| Formula | Symmetry | System | Method | Volume [Å³ per atom] |
|---|---|---|---|---|
| monoclinic Ge2 Ni1 Pt3 Si2 | Pm, monoclinic | +3.6% uniaxial deformation along [010] | PBE | 15.5 |